Simulation summary

- Ga3B5N6Sb2 (Pm): r2SCAN+rVV10 V/N 13.4 A^3/atom
- InAl7P2As6 (Pm): PBEsol+D3(BJ) theoretical bandgap 1.29 eV
- Fe7Pd (I4/mmm): SevenNet-0 (machine-learned potential) V/N 12.4 A^3/atom
- HfGe2SiO8 (Immm): DFT-r2SCAN calculated density 6.787 g/cm3, avg. NN distance rNN 1.848 Å, lattice parameter along the a axis 5.859 Å, b 6.222 Å, cell length c 6.441 Å, mean Ge-site bond distance (CN = 6) 1.909 Å
- Sc4AlC2Pb (P-6m2): DFT-PBEsol (remark: without LO-TO splitting) maximum zone-center phonon frequency (no LO-TO splitting) 557 1/cm
- Ag4Pt4Bi (I4/mmm): DFT-r2SCAN density of electronic states g(E) within roughly 0.2 eV on either side of the Fermi level 0.481 states/eV per atom
- CoAg2 (I4/mmm): DFT-r2SCAN total magnetic moment per atom 0.63 Bohr magnetons per atom
- ScBiO3 (Cc), +1.5% axial strain in the [001] direction: DFT-PBEsol average electron effective mass 0.52 m_e